Compound	Space group	System	Theory	Excess of the least direct gap over the band gap by G0W0 from HSE06 [eV]
cadmium(II) telluride	Pm3̄n, no. 223	start: HSE06	G₀W₀@HSE06	0.00